Computed values

rhombohedral HfCuNi3Zn (R3m, no. 160) was studied in N12, where its V/N equals 12.6 Å3/atom.
Within rMS-RPBEl, orthorhombic Fr2SeS2 (Cmc21, no. 36) is found to have an E_form of -0.77 eV per atom.
Within PBEsol, tetragonal lithium indium oxide (LiInO2) (I41/amd, no. 141) is found to have a V/N of 10.9 Å3/atom.
trigonal BaNbBiO6 (P312, no. 149) was studied in PBEsol (remark: without LO-TO splitting), where its maximum zone-center phonon frequency (no LO-TO splitting) equals 674 cm^-1.
Within MACE-MPA-0 (machine-learned potential), Cd2YAsO6 (R3) is found to have an elastic stiffness constant C44 of 68.74 GPa, a polycrystalline Poisson's ratio ν (Hill average) of 0.295, a longitudinal wave speed cL in a polycrystal of 6.079 km s⁻¹, a S-wave velocity of the polycrystalline material of 3.278 km s⁻¹ and a Debye temperature (elastic) of 467.5 K.
Within PBEsol, orthorhombic In3SbS2 (Fmmm, no. 69) is found to have a DOS near EF (about ±0.4 eV) of 0.312 states/eV per atom and a highest phonon frequency at q = 0 for the cell used in the calculation of 246.4 cm^-1.
PdNiSi2 (Pmc21) was studied in r2SCAN, where its DOS near EF (about ±0.2 eV) equals 0.236 states/eV per atom.
Within HSE06, monoclinic Pt5Ge (C2/m, no. 12) is found to have a DOS near EF (about ±0.2 eV) of 0.524 states/eV per atom.